Calculated properties

In-Ga-O in the amorphous phase (In:Ga at. ratio 1:2), Ga atom (bonded to 4 O at 1.83 to 1.94 Å), defect-free, quenched sample 5 / r²SCAN with semicore states (remark: such values missed their lab check; a learned potential made the glass) / quadrupole coupling C_Q of ⁷¹Ga -23.0 MHz
Ga-Zn-O in the amorphous phase (Ga:Zn at. ratio 2:1), Ga atom (bonded to 6 O; 3.63 Å from the defect) at an O vacancy (charge 0; the missing O was bonded to 2 Ga and 2 Zn; nearest metals Ga at 1.6 Å, Ga at 1.8 Å, Zn at 2.5 Å, Zn at 2.6 Å and Zn at 2.8 Å) / DFT-r2SCAN (remark: such values missed their lab check; a learned potential made the glass) / quadrupole coupling C_Q of ⁷¹Ga 14.6 MHz / field-gradient asymmetry η 0.44
amorphous In-Ga-Zn oxide (In:Ga:Zn = 1:4:1), Ga atom (bonded to 6 O; 3.91 Å from the defect) at interstitial H (charge +1; as a hydroxyl; nearest metals Ga at 2.4 Å, In at 2.7 Å, Ga at 3.0 Å, Zn at 3.1 Å and Ga at 3.4 Å) / LAK on r²SCAN geometries (remark: such values missed their lab check; a learned potential made the glass) / quadrupole coupling C_Q of ⁷¹Ga 17.3 MHz
Ga-Zn-O in the amorphous phase (Ga:Zn at. ratio 1:1), Ga atom (bonded to 5 O; 3.02 Å from the defect) at interstitial H (charge +1; as a hydroxyl; nearest metals Zn at 2.4 Å, Zn at 2.5 Å, Zn at 2.5 Å, Ga at 3.0 Å and Zn at 3.0 Å) / LAK on r²SCAN geometries (remark: such values missed their lab check; a learned potential made the glass; the sign means little, as η is near 1) / quadrupole coupling C_Q of ⁷¹Ga 7.2 MHz
amorphous mixed oxide of indium, gallium and zinc in the atomic proportions 1:2:1, Ga atom (bonded to 4 O; 3.94 Å from the defect) at an O vacancy with one H 3.5 Å away (charge -1; as H on metal; the missing O was bonded to 1 In and 2 Ga; the metals nearest to the vacant site are In at 1.5 Å, Ga at 1.7 Å, In at 2.6 Å, Ga at 2.9 Å and Ga at 3.2 Å) / DFT-r2SCAN (remark: such values missed their lab check; a learned potential made the glass; metals trap two of the electrons, and in HSE06 such forms are almost never as stable as charge +1) / quadrupole coupling C_Q of ⁷¹Ga 22.1 MHz / field-gradient asymmetry η 0.12
amorphous Ga2O3, Ga atom (bonded to 5 O; 3.77 Å from the defect) at interstitial H (charge +1; as a hydroxyl; nearest metals Ga at 2.3 Å, Ga at 2.6 Å, Ga at 2.7 Å, Ga at 2.7 Å and Ga at 2.9 Å) / LAK on r²SCAN geometries (remark: such values missed their lab check; a learned potential made the glass) / quadrupole coupling C_Q of ⁷¹Ga -16.9 MHz
In-Ga-O in the amorphous phase (In:Ga at. ratio 1:5), Ga atom (with a share of the trapped electrons; neighbours O at 1.90, 1.91 and 1.92 Å; H at 2.17 Å; nearest metal Ga at 2.38 Å; 1.44 Å from the defect) at an O vacancy holding one H (charge -1; as H on metal; the missing O was bonded to 1 In and 2 Ga; nearest metals Ga at 1.4 Å, Ga at 1.6 Å, In at 2.4 Å, Ga at 2.8 Å and Ga at 3.4 Å) / HSE06 on r²SCAN geometries (remark: such values missed their lab check; a learned potential made the glass; metals trap two of the electrons, and in HSE06 such forms are almost never as stable as charge +1) / quadrupole coupling C_Q of ⁷¹Ga -28.8 MHz / field-gradient asymmetry η 0.30
In-Ga-O in the amorphous phase (In:Ga at. ratio 1:1), Ga atom (bonded to 4 O; 3.88 Å from the defect) at interstitial H (charge -1; as a hydroxyl; nearest metals Ga at 2.3 Å, Ga at 2.5 Å, In at 2.6 Å, Ga at 2.6 Å and In at 2.9 Å) / LAK on r²SCAN geometries (remark: such values missed their lab check; a learned potential made the glass; metals trap two of the electrons, and in HSE06 such forms are almost never as stable as charge +1; includes a lasting rearrangement of the glass; the sign means little, as η is near 1) / quadrupole coupling C_Q of ⁷¹Ga -12.9 MHz
amorphous In-Ga-Zn oxide (In:Ga:Zn = 2:3:1), Ga atom (bonded to 4 O; 3.95 Å from the defect) at an O vacancy holding one H (charge -1; as H on metal; the missing O was bonded to 1 In, 1 Ga and 1 Zn; nearest metals In at 1.8 Å, Zn at 2.1 Å, Ga at 2.3 Å, In at 3.2 Å and In at 3.3 Å) / HSE06 on r²SCAN geometries (remark: such values missed their lab check; a learned potential made the glass; it may ionize in a larger cell; metals trap two of the electrons, and in HSE06 such forms are almost never as stable as charge +1; includes a lasting rearrangement of the glass) / quadrupole coupling C_Q of ⁷¹Ga 20.5 MHz
Ga-Zn-O in the amorphous phase (Ga:Zn at. ratio 5:1), Ga atom (bonded to 5 O; 3.54 Å from the defect) at an O vacancy holding two H (charge 0; as two H on metals; the missing O was bonded to 3 Ga; nearest metals Ga at 1.7 Å, Ga at 1.9 Å, Ga at 2.1 Å, Zn at 2.9 Å and Ga at 3.0 Å) / DFT-r2SCAN (remark: such values missed their lab check; a learned potential made the glass; the sign means little, as η is near 1) / quadrupole coupling C_Q of ⁷¹Ga 18.6 MHz / field-gradient asymmetry η 0.90
In-Ga-O in the amorphous phase (In:Ga at. ratio 2:1), Ga atom (bonded to 6 O; 2.79 Å from the defect) at interstitial H (charge +1; as a hydroxyl; nearest metals In at 2.5 Å, In at 2.6 Å, In at 2.8 Å, Ga at 2.8 Å and In at 3.1 Å) / LAK on r²SCAN geometries (remark: such values missed their lab check; a learned potential made the glass) / quadrupole coupling C_Q of ⁷¹Ga 8.5 MHz
low-density a-InGaZnO4 model with ρ = 4.75 g·cm⁻³, Ga atom (bonded to 4 O; 3.68 Å from the defect) at an O vacancy holding one H (charge -1; as H on metal; the missing O was bonded to 2 In, 1 Ga and 1 Zn; nearest metals In at 1.7 Å, Ga at 2.0 Å, In at 2.4 Å, Zn at 2.7 Å and Zn at 3.4 Å) / HSE06 on r²SCAN geometries (remark: such values missed their lab check; a learned potential made the glass; it may ionize in a larger cell; metals trap two of the electrons, and in HSE06 such forms are almost never as stable as charge +1) / quadrupole coupling C_Q of ⁷¹Ga 22.7 MHz
amorphous mixed oxide of indium, gallium and zinc in the atomic proportions 3:2:1, Ga atom (bonded to 4 O; 3.84 Å from the defect) at an O vacancy (charge +2; the missing O was bonded to 1 In, 1 Ga and 2 Zn; nearest metals In at 2.2 Å, Zn at 2.3 Å, Ga at 2.5 Å, Zn at 2.6 Å and In at 3.6 Å) / DFT-r2SCAN (remark: such values missed their lab check; a learned potential made the glass; includes a lasting rearrangement of the glass) / quadrupole coupling C_Q of ⁷¹Ga 16.5 MHz / field-gradient asymmetry η 0.42
amorphous mixed oxide of indium, gallium and zinc in the atomic proportions 2:1:2, Ga atom (bonded to 4 O; 3.25 Å from the defect) at an O vacancy (charge +2; the missing O was bonded to 1 In and 3 Zn; nearest metals Zn at 1.9 Å, Zn at 2.4 Å, Zn at 2.4 Å, In at 2.6 Å and Zn at 3.1 Å) / LAK on r²SCAN geometries (remark: such values missed their lab check; a learned potential made the glass) / quadrupole coupling C_Q of ⁷¹Ga 12.2 MHz
amorphous mixed oxide of indium, gallium and zinc in the atomic proportions 1:3:6, Ga atom (with a share of the trapped electrons; neighbours O at 1.87, 1.89 and 2.01 Å; nearest metal Zn at 2.66 Å; 1.46 Å from the defect) at an O vacancy with one H 2.3 Å away (charge -1; as H on metal; the missing O was bonded to 1 Ga and 3 Zn; the metals nearest to the vacant site are Ga at 1.5 Å, Zn at 1.7 Å, Zn at 1.7 Å, Zn at 2.6 Å and In at 3.4 Å) / DFT-r2SCAN (remark: such values missed their lab check; a learned potential made the glass; metals trap two of the electrons, and in HSE06 such forms are almost never as stable as charge +1) / quadrupole coupling C_Q of ⁷¹Ga -20.5 MHz / field-gradient asymmetry η 0.72
Ga-Zn-O in the amorphous phase (Ga:Zn at. ratio 1:5), Ga atom (bonded to 4 O; 3.95 Å from the defect) at an O vacancy holding one H (charge +1; as H on metal; the missing O was bonded to 1 Ga and 3 Zn; nearest metals Zn at 1.7 Å, Zn at 2.1 Å, Zn at 2.2 Å, Ga at 3.0 Å and Zn at 3.4 Å) / DFT-r2SCAN (remark: such values missed their lab check; a learned potential made the glass) / quadrupole coupling C_Q of ⁷¹Ga -17.8 MHz / field-gradient asymmetry η 0.47